{"formula": "Bi₂Se", "sg": "P3̄m1", "case": "+1% equibiaxial strain in (0001)", "xc": "rVV10", "density of states within about 0.4 eV of the Fermi level [states/eV per atom]": 0.600, "mean in-plane stress, positive in tension [GPa]": 0.571}
{"formula": "CsKAgInCl₆", "sg": "P4₂/mmc", "xc": "DFT (PBEsol)", "remark": "doubtful", "hole mass (harmonic mean over directions) [m_e]": 0.642}